Computed values

[r2SCAN+rVV10] MgGa2Te4 (space group I-4), at 300 K: median MFP of heat-carrying phonons = 78 nm, median speed of heat-carrying phonons = 1.6 km s⁻¹, median relaxation time τ of the heat carriers = 40 ps
[DFT (r2SCAN)] SrTi4(PO4)6 (space group R-3): first-neighbor distance r(P–O) = 1.53 Å, first-neighbor distance r(Ti–O) = 1.87 Å, first-neighbor distance r(Sr–O) = 2.56 Å